rev-vdW-DF2 predicts that Mo3AsP2 (space group P-62c) has an electronic density of states near the Fermi level (within about 0.4 eV) of 0.434 states/eV per atom and a ΔH_mix relative to MoP (P-6m2) and MoAs (P-6m2) of 20.67 meV atom⁻¹.
WC predicts that Nb4AgPd (space group Cmmm) has an electronic density of states near the Fermi level (within about 0.4 eV) of 0.691 states/eV per atom.
r2SCAN+SOC gives NbV3Ni8 (space group Immm) (+1% biaxial strain in the (001) plane) an electronic density of states near the Fermi level (within about 0.4 eV) of 0.666 states/eV per atom, a ΔE vs. the undeformed cell of 3.332 meV atom⁻¹ and a mean biaxial stress (tension positive) of 4.394 GPa.
r2SCAN predicts that Cr2TiNbHf2N6 (space group C2) has an electronic density of states near the Fermi level (within about 0.4 eV) of 0.352 states/eV per atom, a spin polarization near EF of 10.25 %, a highest zone-center phonon frequency of the computed cell of 664.1 cm^-1 and a largest local spin magnetic moment μ_spin of 2.645 Bohr magnetons.
WC gives Nb2Sn (space group Fmmm) an electronic density of states near the Fermi level (within about 0.4 eV) of 0.561 states/eV per atom.
PBEsol gives SiGe (space group Iba2) an electronic density of states near the Fermi level (within about 0.4 eV) of 0.205 states/eV per atom, a highest zone-center phonon frequency of the computed cell of 423.3 cm^-1 and a mixing enthalpy (reference states: Si and Ge, both in space group Ia-3) of 18.92 meV atom⁻¹.
r2SCAN predicts that WRh2Cu (space group Fmmm) has an electronic density of states near the Fermi level (within about 0.4 eV) of 0.447 states/eV per atom.
r2SCAN predicts that Sr3Ca3Co2CuAl3 (space group Cm) has an electronic density of states near the Fermi level (within about 0.4 eV) of 0.824 states/eV per atom, a highest zone-center phonon frequency of the computed cell of 319.0 cm^-1 and a ΔH_mix relative to SrCaCuAl (R3m) and SrCaCoAl (R3m) of -2.586 meV atom⁻¹.
SCAN predicts that CuNi2Si (space group P4/mmm) has an electronic density of states near the Fermi level (within about 0.4 eV) of 0.477 states/eV per atom.
r2SCAN+SOC predicts that SrZnPd4 (space group Cmmm) has an electronic density of states near the Fermi level (within about 0.4 eV) of 0.458 states/eV per atom.
r2SCAN gives LaYCoNiSe6 (space group R3) an electronic density of states near the Fermi level (within about 0.4 eV) of 0.493 states/eV per atom, a highest zone-center phonon frequency of the computed cell of 212.9 cm^-1 and a ΔH_mix relative to La2CoNiSe6 (R-3) and Y2CoNiSe6 (R-3) of 8.856 meV atom⁻¹.
PBEsol predicts that Sc4Bi2AsTe (space group Cmmm) has an electronic density of states near the Fermi level (within about 0.4 eV) of 0.395 states/eV per atom, a modulus of rigidity (Hill average) of 40.53 GPa, a VRH-averaged elastic modulus E of 102.3 GPa, a highest zone-center phonon frequency of the computed cell of 251.9 cm^-1, a ΔH_mix relative to Sc4Bi3Te (Cmmm) and Sc4As3Te (Cmmm) of 16.83 meV atom⁻¹ and a Poisson's ratio from the Hill-averaged bulk and shear moduli of 0.262.
AM05 predicts that V6C3N2 (space group C2/m) (on the lattice of Ti6C3N2) has an electronic density of states near the Fermi level (within about 0.4 eV) of 0.708 states/eV per atom.
r2SCAN predicts that Co2Al2SnSi (space group Imma) has an electronic density of states near the Fermi level (within about 0.4 eV) of 0.320 states/eV per atom, a spin polarization near EF of 19.34 % and a largest local spin magnetic moment μ_spin of 0.676 Bohr magnetons.
PBEsol predicts that NbCr3C4 (space group Pm-3m) has an electronic density of states near the Fermi level (within about 0.4 eV) of 0.868 states/eV per atom, a spin polarization near EF of 42.23 %, a modulus of rigidity (Hill average) of 145.6 GPa, a VRH-averaged elastic modulus E of 365.8 GPa, a highest zone-center phonon frequency of the computed cell of 742.4 cm^-1 and a largest local spin magnetic moment μ_spin of 1.236 Bohr magnetons.
AM05 gives La6BiSe12 (space group R-3) an electronic density of states near the Fermi level (within about 0.4 eV) of 0.387 states/eV per atom.
optB88-vdW predicts that Ti3C2Ge MAX phase (+0.8% biaxial strain in the (0001) plane) has an electronic density of states near the Fermi level (within about 0.4 eV) of 0.339 states/eV per atom.
r2SCAN+D4 gives Sr2Au4ZnAgAl4 (space group C2/m) an electronic density of states near the Fermi level (within about 0.4 eV) of 0.300 states/eV per atom.
LDA gives Ga2AlN2As (space group P3m1) (at 4 GPa) an electronic density of states near the Fermi level (within about 0.4 eV) of 0.142 states/eV per atom.
r2SCAN-L predicts that Nb5MoCN5 (space group P3m1) has an electronic density of states near the Fermi level (within about 0.4 eV) of 0.262 states/eV per atom.
HSE06 gives MnOsSi4 (space group P4/mmm) an electronic density of states near the Fermi level (within about 0.4 eV) of 0.233 states/eV per atom.
rev-vdW-DF2 predicts that Mg2Mn2SiGe (space group Imma) (remark: not the ground state) has an electronic density of states near the Fermi level (within about 0.4 eV) of 0.562 states/eV per atom, a spin polarization near EF of -10.45 %, a largest local spin magnetic moment μ_spin of 1.898 Bohr magnetons and a ΔH_mix relative to MgMnSi (P4/nmm) and MgMnGe (P4/nmm) of 2.629 meV atom⁻¹.
vdW-DF-cx gives Pt3Co (space group Pm-3m) an electronic density of states near the Fermi level (within about 0.4 eV) of 1.393 states/eV per atom, a spin polarization near EF of -43.92 % and a largest local spin magnetic moment μ_spin of 1.931 Bohr magnetons. When Pt3Co (Pm-3m) is measured, the ordered moment is 1.64 μB (Cu3Au type, for Co, atomically ordered).
r2SCAN gives MgZnZr6O2 (space group Fm-3m) an electronic density of states near the Fermi level (within about 0.4 eV) of 0.897 states/eV per atom and a highest zone-center phonon frequency of the computed cell of 480.7 cm^-1.